[Al(C6H5O3)(H2O)4]2+ cation in aqueous media, octahedral, singlet, ligand bound by 1 carbonyl O and 1 phenolic O; ligand, in any protonation state: maltolate
functional: B3LYP-D4/C-PCM with 12 explicit outer waters
mean bond length from Al to the ligand's phenolic O: 1.903 Å
mean bond length from Al to the ligand's carbonyl O: 1.932 Å
average aluminum–water bond length: 1.910 Å
hydrogen-bond number N_HB (donor: solute, acceptor: outer waters): 8
hydrogen-bond number N_HB (donor: outer waters, acceptor: solute): 3

[Al(C6H4O2)2(H2O)2]− in water, octahedral, singlet, ligand bound by 4 phenolic O; ligand, in any protonation state: catecholate
functional: B3LYP-D4/C-PCM with 12 explicit outer waters
mean bond length from Al to the ligand's phenolic O: 1.882 Å
average aluminum–water bond length: 1.988 Å
hydrogen-bond number N_HB (donor: solute, acceptor: outer waters): 4
hydrogen-bond number N_HB (donor: outer waters, acceptor: solute): 6

[Al(C6H4O2)(H2O)4]⁺ in aqueous solution, octahedral, singlet, ligand bound by 2 phenolic O; ligand, in any protonation state: catecholate
functional: B3LYP-D4/C-PCM with 12 explicit outer waters
mean bond length from Al to the ligand's phenolic O: 1.881 Å
average aluminum–water bond length: 1.932 Å
hydrogen-bond number N_HB (donor: solute, acceptor: outer waters): 8
hydrogen-bond number N_HB (donor: outer waters, acceptor: solute): 4